Simulation summary

Q: What does DFT-PBEsol give for TaMnNiRh [I-4m2] (on the lattice of TaMnIrRh)?
A: The density of states within about 0.4 eV of the Fermi level is 0.876 states/eV per atom, the shear modulus (Hill average) is 67.48 GPa, the Young's modulus (Hill average) is 175.4 GPa, the largest spin moment on one atom is 3.027 μB, the Poisson's ratio (Hill average) is 0.299 and the longitudinal speed of sound in a polycrystal is 4.499 km/s.

Q: What does MACE-MPA-0 (machine-learned potential) give for KScIn<sub>2</sub>Br<sub>6</sub> [R3, no. 146] (R3 order with 60% unlike pairs)?
A: The volume is 38.7 Å³/atom.

Q: What does MS1 give for Nb2MoAl [Fm-3m]?
A: The volume is 16.7 Å³/atom.

Task: estimate the MACE-MPA-0 (machine-learned potential) result for Pt<sub>3</sub>Tl<sub>2</sub>SeS [R3m, no. 160] (remark: doubtful: it relaxed to a cell whose proportions differ from the given one's by over 8%).
Answer: elastic constant C44 9.34 GPa, Poisson's ratio (Hill average) 0.403, longitudinal speed of sound in a polycrystal 1.481 km/s, transverse speed of sound in a polycrystal 0.598 km/s and elastic Debye temperature 70.29 K

Q: What does DFT (LDA) give for CoAlNO [Pmc2<sub>1</sub>, no. 26] (remark: not the ground state)?
A: The density of states within about 0.2 eV of the Fermi level is 0.880 states/eV per atom, the spin polarisation near the Fermi level is -84.36 % and the largest spin moment on one atom is 2.458 μB.

Task: estimate the DFT (LDA) result for Hf<sub>5</sub>Zn<sub>2</sub>Al [I4/mmm, no. 139] (remark: doubtful: it includes the strain energy of another functional's geometry).
Answer: formation energy -0.22 eV/atom

Q: What does r2SCAN+rVV10 give for PbSi4O9 [C2]?
A: The formation energy is -2.78 eV/atom.

Q: What does TPSS give for Au<sub>2</sub>AlBO<sub>4</sub> [I-4, no. 82] (on the lattice of Ag2AlBO4)?
A: The density of states within about 0.2 eV of the Fermi level is 0.471 states/eV per atom.

Q: What does DFT-PBEsol give for FeCoAl [I4mm, no. 107]?
A: The density is 6.888 g/cm³, the mean distance to the nearest neighbour is 2.420 Å, the lattice constant a is 2.792 Å, the lattice constant c is 8.771 Å and the mean distance from the Al site to its 14 nearest neighbours is 2.629 Å.

Q: What does AM05 give for Ba<sub>2</sub>SnTe<sub>3</sub> [C2/c, no. 15]?
A: The mean electron effective mass is 0.29 m_e.

Q: What does MS2 give for SrSnHf2O6 [P4/mmm] (remark: doubtful)?
A: The hole mass (harmonic mean over directions) is 1.336 m_e.

Q: What does DFT (r2SCAN) give for Pb<sub>2</sub>Cd<sub>4</sub>Se<sub>3</sub>Te<sub>3</sub> [Cm, no. 8] (at 3 GPa)?
A: The calculated band gap is 1.11 eV.